r2SCAN run on Ba3NbSb2NTe (space group Pnma) finished: magnetic moment = 0.00 μ_B/atom
r2SCAN run on CdCrS2 (space group I212121, No. 24) finished: magnetic moment = 1.00 μ_B/atom
HSE06 run on K3CuI4 (space group I-43m) finished: calculated smallest direct gap = 3.99 eV
r2SCAN run on HfGeTe3Se (space group P21/m, No. 11) finished: E_f = -0.63 eV atom⁻¹
r2SCAN run on KIrPbH6 (space group F-43m) finished: E_f = -0.21 eV atom⁻¹
r²SCAN+D4 run on NbNBr2 (space group Cmcm, No. 63) finished: V/N = 30.6 Å3/atom
r²SCAN+rVV10 run on CsAgH2 (space group R-3m, No. 166) finished: V/N = 29.5 Å3/atom
HSE06 run on BaSc2Si3O10 (space group P21/m, No. 11) finished: calculated VBM–CBM gap = 6.84 eV
HSE06+D3 run on AgHg2GaTe4 (space group Cm) finished: E_f = -0.22 eV atom⁻¹
HSE06 run on LiCd2AsI2 (space group I-4m2, No. 119) finished: calculated smallest direct gap = 2.12 eV
r2SCAN run on RbCdScTe3 (space group R3m, No. 160) finished: V/N = 34.8 Å3/atom
r²SCAN+rVV10 run on Ba2HgBr6 (space group P31m, No. 157) finished: magnetic moment = 0.00 μ_B/atom
r²SCAN+rVV10 run on K2PdTe (space group Cmcm, No. 63) finished: ε(0) = 10.2
r2SCAN run on HfTa8 (space group I4/mmm) finished: energy width of the hyperbolic regime = 0.00 eV, chroma C* = 14, L* value = 70, CIELAB a* = 13, b* value = 2, minimum principal-axis plasma energy ħω_p,min = 5.54 eV
r²SCAN+rVV10 run on Mg2SbI (space group P-3m1, No. 164) finished: V/N = 29.7 Å3/atom
derived from perturbation theory for the dielectric response (r²SCAN) run on NbICl4 (space group C2/c) finished: largest principal refractive index = 2.52, maximum principal-axis Born charge Z* for Nb = 8.07 e
PBE run on TlSbS2 (space group R-3m) finished: D_calc = 6.10 g/cm³, energy above the lowest-energy combination of other phases = 19 meV atom⁻¹, E_coh per atom = 3.03 eV atom⁻¹; vs measured: TlSbS2 (weissbergite, P-1): density = 6.1 g/cm³ (X-ray)
a calculation of effective masses (r²SCAN on HSE06's structure, without spin-orbit coupling) run on LiScAs2O7 (space group C2, No. 5) finished: effective hole mass mh* along the direction of smallest mass = 2.38 mₑ, hole effective mass in the heaviest direction = 8.36 mₑ, energy separation to the next band at the valence band maximum = 0.32 eV, smallest vertical gap to the next band up among states near the conduction band edge = 1.16 eV, minimum VB1–VB2 splitting over states near the VBM = 0.15 eV
r2SCAN run on cadmium metatitanate (CdTiO3) (space group Pna21, No. 33) finished: E_f = -2.52 eV atom⁻¹; vs measured: CdTiO3 (phase not stated): formation enthalpy = -1231.8 kJ/mol (298 K)
PBE run on ordered Hf0.5Ti0.5N (space group I41/amd, No. 141) finished: magnetic moment = 0.00 μ_B/atom
r2SCAN run on BaRh2P2 (space group I4/mmm) finished: V/N = 19.8 Å3/atom
r2SCAN run on BaAgO2 (space group P4/mmm) finished: photon-energy span of the optically clear window above the lowest-lying plasmon mode = 0.00 eV, energy width of the hyperbolic regime = 1.77 eV, chroma C* = 33, L* value = 57, CIELAB a* = 19, b* value = 28
r²SCAN+rVV10 run on Hf3Ni3Ga (space group Cmcm) finished: E_f = -0.49 eV atom⁻¹
r²SCAN+rVV10 run on La2Bi (space group I4/mmm, No. 139) finished: E_f = -0.93 eV atom⁻¹